transition-state theory on rev-vdW-DF2//r²SCAN+rVV10 run on a-HfO₂ with a surface OH coverage of 6.7 per nm², reaction [C6H5O3P]H* + HfCl4 → [C6H5O3P]HfCl3* + HCl at a full inhibitor layer of phenylphosphonic acid (bound by PhPO3H2 + OH* → PC6H5O3* + H* + H2O; 3.3 per nm²), less one molecule per cell,, cell footprint 1.19 nm², gas pressure set to 10 Pa (remark: not checked against measurements; one patch of a glass that a learned potential made; with estimated vibrations) finished: log10(net TOF / s⁻¹) at 150 °C, without competing reactions = 4.1, log10(net TOF / s⁻¹) at 250 °C, without competing reactions = 4.1, log10(net TOF / s⁻¹) at 350 °C, without competing reactions = 3.9
transition-state theory on HSE06-D3(BJ)//r²SCAN+rVV10 run on dried amorphous SiO₂ with 1.4 × 10¹⁴ free OH/cm² and strained, exposed surface Si, reaction O-H* + Hf(MeCp)2Me(OMe) → O-Hf(MeCp)2(OMe)* + CH4 (Hf(MeCp)2Me(OMe) = methoxo(methyl)bis(methylcyclopentadienyl)hafnium), cell footprint 1.45 nm², gas pressure set to 10 Pa (remark: r2SCAN+rVV10 missed its lab check on sticking probabilities; one patch of a glass that a learned potential made; the slab has a lower form; with estimated vibrations) finished: log10(net TOF / s⁻¹) at 150 °C, without competing reactions = -8.2, log10(net TOF / s⁻¹) at 250 °C, without competing reactions = -4.1, log10(net TOF / s⁻¹) at 350 °C, without competing reactions = -2.6, log10(net TOF / s⁻¹) at 450 °C, without competing reactions = -2.9